When the reaction pyridine → C5H4N* + H* (by C-H scission) on bare (111) face of platinum (A = 1.07 nm², P = 10 Pa) is calculated with transition-state theory on rev-vdW-DF2//r2SCAN+rVV10 (remark: this method missed its lab check on sticking probabilities; its electronic state is in doubt), the Arrhenius activation energy of the reaction from the adsorbed state (250 °C) is 0.76 eV, the log10 of the rate constant of the reaction from the adsorbed state in s⁻¹ (250 °C) is 7.1, the log10 of the reverse rate constant in s⁻¹ (250 °C) is 4.6 and the log10 of the reaction probability per collision (250 °C) is 0.0.
We ran rev-vdW-DF2 on r2SCAN+rVV10 geometries on one Cl atom on free-standing graphene with a six-atom hole (one ring) whose 6 rim atoms are replaced by N (where it lands) and found that its net spin moment is 1 μB.
When the reaction [C6H6N]* + HfCl4 → Cl* + [C6H6N]HfCl3 at a full inhibitor layer of aniline (bound by aniline + OH* → C6H6N* + H2O; 4.2 per nm²), less one molecule per cell, on Cu2O(100) surface bearing 5.6 bridging OH groups per nm², representing the native oxide of copper (A = 1.43 nm², P = 10 Pa) is calculated with transition-state theory on r2SCAN+rVV10 (remark: not checked against measurements; a surface atom is drawn up, over an unknown barrier; from a constrained structure, not a true saddle; the products lie above the transition state; with estimated vibrations), the log10 of the net rate per site in s⁻¹, ignoring competing reactions (150 °C) is -2.5, the log10 of the net rate per site in s⁻¹, ignoring competing reactions (250 °C) is 1.3 and the log10 of the net rate per site in s⁻¹, ignoring competing reactions (350 °C) is 2.2.
When a Zn atom (bonded to 3 O; to 4 O without the defect; 2.67 Å from the defect) at an O vacancy holding two H (charge +2; as one H on metal and a hydroxyl; the missing O was bonded to 2 In and 1 Zn; nearest metals In at 2.0 Å, In at 2.3 Å, Zn at 2.7 Å, Ga at 3.4 Å and Ga at 3.6 Å) in InGaZnO4 in the amorphous phase is calculated with DFT-r2SCAN (remark: such values missed their lab check; a learned potential made the glass; the structure isn't a minimum in HSE06), the quadrupole coupling C_Q of ⁶⁷Zn is 50.9 MHz and the field-gradient asymmetry η is 0.34.
When gaseous WHF2⁻ (triplet, anion of: difluorohydridotungsten) is calculated with ωB97X-D3(BJ) (remark: a ground state's spin is unsure), the Hirshfeld charge on the W atom is -0.17 e, the Hirshfeld charge on the H atom is -0.18 e, the least positive Hirshfeld charge on one F atom is -0.34 e, the most positive Hirshfeld charge on one F atom is -0.32 e, the Hirshfeld spin population on the W atom is 1.85 and the Hirshfeld spin population on the H atom is 0.04.
When the conversion of adsorbed CHCHCHC and adsorbed oxygen into adsorbed CCHCHC and adsorbed OH on Ru(10-11) is calculated with optB88-vdW//rev-vdW-DF2 (remark: the same calculation in rev-vdW-DF2 missed its lab check), the activation barrier from the separately adsorbed reactants is 1.46 eV.
When an O atom (bonded to 3 Ga at 1.85 to 2.03 Å) in amorphous gallium-zinc oxide (1:1 Ga:Zn) (non-defective cell, melt-quench realization 1) is calculated with HSE06 on r2SCAN geometries (remark: such values missed their lab check; a learned potential made the glass), the quadrupole coupling C_Q of ¹⁷O is 5.09 MHz.
We ran DFT-r2SCAN on an O atom (bonded to 2 In and 2 Zn; 2.93 Å from the defect) at interstitial H (charge -1; as H on metal; nearest metals Zn at 1.6 Å, In at 2.0 Å, In at 2.4 Å, Zn at 2.8 Å and Ga at 3.7 Å) in a-In–Ga–Zn–O with cation ratio In:Ga:Zn = 2:1:1 (remark: such values missed their lab check; a learned potential made the glass; usually not the lowest form at this charge; includes a lasting rearrangement of the glass) and found that its quadrupole coupling C_Q of ¹⁷O is -1.57 MHz and its field-gradient asymmetry η is 0.63.